When Ti2LiO4 (I41/amd, No. 141) is calculated with GGA-PBEsol, the density of states within about 0.4 eV of the Fermi level is 0.337 states/eV per atom.
When an Al-for-Ti substitution in a sheet of ordered Zr0.5Ti0.5Se2 (25% Al-doped, at an in-plane biaxial strain of +0.5%) is calculated with GFN1-xTB (tight binding), the density of states within about 0.4 eV of the Fermi level is 0.854 states/eV per atom.
We ran GGA-PBEsol on a neutral La self-interstitial in LaCe2O3 (P-3m1, No. 164) (calculated in a cell of 24 atoms) (remark: doubtful) and found that its density of states within about 0.4 eV of the Fermi level is 1.269 states/eV per atom.
When a neutral Au vacancy in Hf2Au (I4/mmm) (under -0.75% of biaxial strain in the (001) plane, 27-atom cell) is calculated with GGA-PBE, the density of states within about 0.4 eV of the Fermi level is 0.525 states/eV per atom.